Compound & Case & Method & Mean C–Si distance over 3 neighbors of the defect C atom in a 64-site cell with one k-point [Å] \\
\hline
c-silicon & Pt_Si-C_i associate, charge state +1, Cs symmetry & HSE06 at r2SCAN's lattice & 1.821 \\